Computed values

Crystal	Space group	System	Theory	Remark	Result
β-Si3N4(10-10) with 4.5 NH2 and 4.5 NH per nm²	-	etch step (*N)3SiF + HF(g) + NH3(g) → (*N)2SiF2 + *NH + NH3(g) (HF breaking the Si-N back bond, with NH3 as the proton's relay), 1.32 nm² cell	r2SCAN+rVV10	this method missed its lab check on barriers	intrinsic activation barrier (referenced to the adsorbed reactants) 1.19 eV; E(TS) − E(separated reactants) -0.30 eV; backward barrier from the surface-bound products 0.56 eV
OH adsorbed on hydroxylated tetragonal SrTiO3(001), SrO-ended, with 3.3 OH that bridge two Sr and 3.3 lattice OH per nm²	-	coverage 0.83 per nm², intact	r2SCAN+rVV10	the real surface's reconstruction is left out; the surface is metastable, as it has a lower form	shortest adsorbate–surface O–Sr distance 2.42 Å; shortest H···acceptor distance in an O-H···O hydrogen bond from the adsorbate 1.98 Å; largest O-H bond length change upon adsorption 0.000 Å
HCOOH* → HCO* + OH* on PF<sub>3</sub>/Mo(110) (PF<sub>3</sub> precoverage = 3.6 nm⁻²)	-	1.12 nm² cell	harmonic transition-state theory on RPBE//rev-vdW-DF2	any barrier to entering the layer is left out	log10 γ (reaction probability per gas-phase collision with the surface, no blocking by the layer, 300 °C) -0.6
aqueous oxidation of the Si-P bond of SiH2(OH)-PH2 (a cluster model of phosphorus-doped silicon) by peracetic acid with HF	-	3 further explicit waters, etchant at 1 mol/L, its parts already together, multistep oxidation	ωB97M-V/SMD//B3LYP-D4	this method missed its lab check	E<sub>el</sub>(reactant complex) − E<sub>el</sub>(separated reactants) -34.9 kJ/mol; electronic energy of TS1 (Si–O bond formation and H transfer) relative to the separated reactants 11.8 kJ/mol; ΔE<sub>el</sub>(separated reactants → intermediate adduct) 11.1 kJ/mol; electronic energy of the second transition state relative to the separated reactants (P-O forms, Si-P breaks, O-O breaks and 2 H transfers) 37.1 kJ/mol; electronic energy change from the isolated reactants to the product complex -476.7 kJ/mol
bare α-Al2O3(1-102)	-	etch step COF2(g) → COF (on 1 Al and 1 O) + F (on 1 Al) (COF2 breaking its C-F bond), 1.22 nm² cell	r2SCAN+rVV10	-	ΔZPE_ads (before reaction) 0.02 eV; zero-point energy correction to the reaction energy relative to the separated reactants 0.04 eV
clean TiN(100)	-	ordered monolayer of the phosphonic acid C18H39O3P (R-PO(OH)2 → RPO3H* + ½ H2, R = octadecyl), 4.48 molecules per nm², 2 per cell	rev-vdW-DF2	-	no. of gauche bonds in tails 0 per cell; average number of bonds to the surface 2 per molecule; bond length ⟨r(O_mol–Ti_surf)⟩ 2.06 Å
polar Pca2_1 Hf<sub>0.5</sub>Zr<sub>0.5</sub>O<sub>2</sub>(001) slab between the N faces of two TiN(111) electrodes shorted together	-	8 cation planes thick, ordered alloy, rock-salt TiN strained to fit the film, abrupt single-domain model, polarization counted from cubic fluorite, with 1 O removed for each outermost cation at its top interface	TASK on r2SCAN+rVV10 geometries	not checked against measurements; an electrode reconstructed	interface-averaged electron Schottky barrier in the up-polarized state minus that in the down-polarized state -2.54 eV
Ni interstitial in a-In<sub>2</sub>O<sub>3</sub>	-	Fermi level at mid-gap	DFT-r2SCAN	not checked against measurements; a learned potential made the glass	lowest-energy charge state 3 e
Ga on As's site near the interface of HfO2 on GaAs(110)	-	3.1 Å into the GaAs from interface 1, the upper (110) face of GaAs against HfO2, at a site bonded to 4 Ga	DFT-HSE06	one site in one model; a metastable level; this method missed its lab check	vertical transition level relative to the valence band maximum of GaAs, q = +1 → 0 0.45 eV; lattice relaxation energy following the vertical +1 → 0 transition 0.32 eV; vertical transition level relative to the valence band maximum of GaAs, q = 0 → +1 -0.14 eV; lattice relaxation energy following the vertical 0 → +1 transition 0.27 eV; mass-weighted structural difference between the equilibrium geometries in charge states +1 and 0 3.0 amu^½ Å
Ti	P63/mmc	interstitial P, under 1 bar of P2, if no compound forms	DFT-r2SCAN	not checked against measurements; beyond the dilute limit, so only a formal value	log10 of the equilibrium concentration of dissolved P in atoms per host atom at 100 °C 23.2; log10 of the equilibrium concentration of dissolved P in atoms per host atom at 400 °C 10.7; log10 of the equilibrium concentration of dissolved P in atoms per host atom at 800 °C 4.9
(111) face of bare rhodium	-	ordered monolayer of the alcohol C18H38O (R-OH → RO* + ½ H2, R = octadecyl), 5.36 molecules per nm², 1 per cell	optB88-vdW on rev-vdW-DF2 geometries	not checked against measurements	grafting energy per molecule from the vapour onto the ungrafted surface (favourable when negative) -2.27 eV
polar Pca2_1 ZrO<sub>2</sub>(001) slab between the N faces of two MoN(0001) electrodes shorted together	-	8 cation planes thick, NiAs-type MoN strained to fit the film, abrupt single-domain model, polarization counted from cubic fluorite	r2SCAN+rVV10	this method missed its lab check; the electrode is strained by up to 7.6%; an electrode reconstructed; includes any change in the interface's bonding	change in electron Schottky barrier height on polarization reversal (P away from minus toward the electrode) -1.80 eV; effective screening length of the metal–ferroelectric interface -0.100 Å
interstitial O in amorphous InGaZnO4 (cooled at 3 K/ps)	-	Fermi level at the conduction band minimum, against ½O2	DFT-r2SCAN	a learned potential made the glass; not checked against measurements, and a related check on crystals missed	σ of the defect formation energy E^f over all sampled sites for q = -2 0.32 eV
gas-phase ion-pair formation e⁻ + GaBr3(NCMe) → GaBr3⁻ + MeCN⁺ + e⁻	-	NCMe: acetonitrile	CCSD(T)//ωB97X-D3(BJ)	not checked against measurements	minimum energy thermochemically required for the reaction at 0 K 11.00 eV
amorphous indium gallium zinc oxide with an atomic ratio of In:Ga:Zn = 2:1:1	-	O atom (bonded to 2 In, 1 Ga and 1 Zn; 3.30 Å from the defect) at an O vacancy holding two H (charge 0; as two H on metals; the missing O was bonded to 1 In, 2 Ga and 1 Zn; nearest metals Ga at 1.7 Å, Zn at 1.8 Å, In at 2.2 Å, Ga at 3.1 Å and In at 3.7 Å)	DFT-r2SCAN	such values missed their lab check; a learned potential made the glass	¹⁷O quadrupolar coupling constant C_Q 2.27 MHz; EFG tensor asymmetry 0.55
Al interstitial in a-Ge<sub>2</sub>As<sub>3</sub>Se<sub>5</sub>	-	charge +1, mean over cells	DFT-r2SCAN	a learned potential made the glass; a saddle is unconfirmed	Bader charge of aluminum (Al) at the saddle point of the diffusion hop 2.17 e; total spin moment at the transition state (TS) of the hop 0.0 μ_B; d<sub>min</sub>(Al–X), X = any atom, migration saddle point 2.37 Å; strain energy of the amorphous host at the migration saddle point 3.87 eV
2H-CdS (P6₃mc) with Ga substituting for 2.78% of the Cd, 5.5×10²⁰ cm⁻³	-	periodic array of neutral dopants, at the undoped r2SCAN+rVV10 lattice, no spin-orbit coupling	TASK on r2SCAN geometries	the same calculation in HSE06 missed its lab check	E<sub>F</sub> − E<sub>V</sub> 3.465 eV; increase in the optical absorption threshold energy 0.808 eV; m*<sub>opt</sub> (electrons) 0.415 m_e; Drude plasma frequency 1.36 eV
amorphous indium gallium zinc oxide with an atomic ratio of In:Ga:Zn = 10:1:1	-	O atom (bonded to 3 In and 1 Zn; 2.57 Å from the defect) at interstitial H (charge -1; as H on metal; nearest metals In at 1.9 Å, In at 2.0 Å, Zn at 2.5 Å, In at 3.0 Å and In at 3.6 Å)	LAK on r2SCAN geometries	such values missed their lab check; a learned potential made the glass; usually not the lowest form at this charge	¹⁷O quadrupolar coupling constant C_Q -3.37 MHz
clean (0001) surface of cobalt	-	C atom (bonded to H and 2 C, and to Co of the surface; C-C 1.43 to 1.44 Å, C-surface Co 2.02 Å; one of 2 alike) of intact adsorbed PhSH, coverage 1.19 per nm²	r2SCAN+rVV10	at best metastable, as a reacted form is lower	interatomic distance between bonded C and H atoms 1.08 Å; vertical offset Δz from the highest non-H atom of the pre-adsorption surface 2.1 Å
otherwise H-covered Si(001)-2×1	-	reaction GeH3CH3(g) → GeH2CH3* + H* (dissociative adsorption) at neighbouring atoms of two dimers in one row (bare Si and bare Si), 2.36 nm² cell	rev-vdW-DF2//r2SCAN+rVV10	not checked against measurements	E<sub>ads</sub> of the unreacted molecule (negative = bound) -0.55 eV; E(product) − E(separated reactants) -2.60 eV
V_O near the interface of Al<sub>2</sub>O<sub>3</sub> with cation-terminated In<sub>0.5</sub>Ga<sub>0.5</sub>As(001)	-	1.0 Å into the amorphous Al2O3 from interface 1, the upper cation-terminated (001) face of In0.5Ga0.5As against Al2O3, total charge +2, reaction: H in the O vacancy + H on a nearby anion → the vacancy + H2	DFT-r2SCAN	one path at one site in one model; only H's modes are counted; not checked against measurements	zero-point energy contribution to the forward reaction barrier for hydrogen (¹H) -0.109 eV; zero-point energy contribution to the forward reaction barrier for deuterium -0.077 eV; zero-point energy correction to the reverse barrier for hydrogen -0.023 eV; zero-point energy correction to the reverse barrier for deuterium -0.017 eV; reaction-energy shift from zero-point motion for ¹H -0.085 eV; ΔE<sub>ZPE</sub> (reaction, D) -0.060 eV
−1.5% in-plane-strained GaAs(110) with no spectator adsorbates	-	reaction H* + H* → H2(g) (recombinative desorption) at two bonded surface atoms (Ga-H and As-H), 1.31 nm² cell	rev-vdW-DF2//r2SCAN+rVV10	r2SCAN+rVV10 missed its lab check on barriers; a higher saddle may lie on the way	energy barrier 1.25 eV; backward barrier from the adsorbed products 1.32 eV
orthorhombic hafnia	No. 29	silicon substituting for hafnium complexed with a native oxygen interstitial, charge +2, at a 3-fold site of O, C1 symmetry, local vibrational mode: the 2nd highest of 4	DFT-r2SCAN	-	mode kinetic energy fraction on O at 1.66 Å from the defect Si atom (higher value of 2 such neighbors) 0.40; fraction of the mode's kinetic energy localized on the defect's Si atom 0.34; proportion of the vibrational mode's kinetic energy carried by an O neighbour 1.66 Å away from the Si of the defect (lesser share of 2 such neighbours) 0.16
pseudomorphic Al<sub>0.25</sub>Ga<sub>0.75</sub>N/GaN(0001)	-	Ga atom (bonded to 3 N at 1.93 to 1.94 Å; 2.0 Å from the defect's centre; 1.0 Å into the GaN from the interface at the Ga face (0001) of GaN) at an N vacancy (charge +1; 1.6 Å into the GaN from the interface at the Ga face (0001) of GaN) in a stack	r2SCAN ΔSCF on HSE06 geometries	atoms' shifts narrowly missed their lab check; one small model of the interface; the alloy is an ordered stand-in	Ga 2p binding energy shift referenced to the average in the interior of defect-free GaN 0.59 eV
a 4-layer stack of InSe in AbbA BccB CbbC BccB stacking	-	sites lettered from the bottom, anions in capitals	optB86b-vdW	not checked against measurements; sensitive to the choice of valence shells	interlayer binding energy per interface 18.61 meV Å⁻²
SiO<sub>2</sub> on (001)-oriented Si<sub>0.5</sub>Ge<sub>0.5</sub> strained to match the silicon lattice	-	Si atom (bonded to 3 O at 1.61 to 1.64 Å and 1 Si at 2.41 Å; 1.2 Å from the defect's centre; 3.3 Å into the amorphous SiO2 from the interface) at an O vacancy (charge 0; 2.7 Å into the amorphous SiO2 from the interface) in a stack	DFT-HSE06	one small model of the interface; the alloy is an ordered stand-in	ground-state IAO charge of Si 1.40 e
amorphous SiO<sub>2</sub> surface with 2.1 trimethylsiloxy and 2.1 OH groups per nm²	-	band of the symmetric Si-O stretch of OH bonded to Si (mixed with the bend of OH bonded to Si; one mode per cell), 1.5 nm² cell	r2SCAN+rVV10	such values missed their lab check in r2SCAN+rVV10; one small patch, and a learned potential made the glass	harmonic frequency ω 949 cm-1
amorphous oxide of In and Zn in the atomic ratio 1:3	-	H on metal at an O vacancy holding one H (charge +1)	LAK on r2SCAN geometries	such values missed their lab check, which had only other elements; a learned potential made the glass; some sites aren't minima in HSE06; some sites include a lasting rearrangement of the glass	site-averaged ²H NMR quadrupolar coupling magnitude C_Q (21 sites) 0.051 MHz; ²H quadrupole coupling e²qQ/h (C_Q), smallest magnitude among 21 sites 0.029 MHz; maximum magnitude of the ²H quadrupolar coupling constant C_Q over 21 sites 0.092 MHz; 1σ spread in the magnitude of C_Q(²H) across 21 sites 0.016 MHz; mean ²H abs(C_Q), 7 sites bonded to 1 In and 1 Zn 0.059 MHz; mean ²H abs(C_Q), 3 sites bonded to 1 In and 2 Zn 0.044 MHz
MoN	Pnma	interstitial S, another low site, S takes a site of N and pushes that atom out, S next to 6 Mo and 6 N, host N displaced off the lattice sites, 0.06 Å from the nearest ideal N site	PBEsol on rescaled r2SCAN geometries	not checked against measurements; the small cell strains the interstitial, raising its energy	relative energy E<sub>rel</sub> with respect to the site most favoured by r2SCAN (S with 6 Mo and 7 N neighbours, host N pushed off its lattice site, no zero-point correction) 0.36 eV
4H-silicon carbide	-	carbon on the silicon site complexed with an interstitial fluorine atom, on the hexagonal site of Si, net spin 0 μB at charge +1 and 1 μB at charge 0	HISS	one charge is never the lowest (negative U)	generalised configuration coordinate offset ΔQ between the +1 and 0 charge states 1.28 amu^½ Å; maximum displacement of any atom between the q = +1 and q = 0 geometries 0.20 Å
gas-phase conversion of ZnCl<sub>2</sub> to Zn(SiCl<sub>3</sub>)Cl via silylation by Si<sub>2</sub>Cl<sub>6</sub> with release of SiCl<sub>4</sub>	-	-	ωB97M-V//ωB97X-D3(BJ)	not checked against measurements	heat of reaction ΔH at 298 K -6.3 kJ/mol; reaction free energy ΔG at 100 °C and 1 bar -11.1 kJ/mol; reaction free energy ΔG at 200 °C and 1 bar -13.0 kJ/mol; reaction free energy ΔG at 300 °C and 1 bar -14.9 kJ/mol; reaction free energy ΔG at 400 °C and 1 bar -16.9 kJ/mol
amorphous indium gallium zinc oxide with an atomic ratio of In:Ga:Zn = 1:1:2	-	Zn atom (bonded to 4 O; 2.62 Å from the defect) at interstitial H (charge -1; as H on metal; nearest metals Zn at 1.6 Å, Zn at 1.9 Å, Ga at 2.5 Å, Zn at 2.6 Å and Ga at 3.0 Å)	HSE06 on r2SCAN geometries	such values missed their lab check; a learned potential made the glass; usually not the lowest form at this charge	⁶⁷Zn C_Q 24.9 MHz